Simulation summary

1. β-ZrNCl, gap: HSE06, wavelength: 589, thickness: 500: r2SCAN+rVV10 with independent particles and HSE06's gap, where absorption reaches 1 per μm (remark: by direct transitions alone, 1.09 eV above the indirect gap) optical absorption edge taken at α = 1 μm⁻¹ 3.82 eV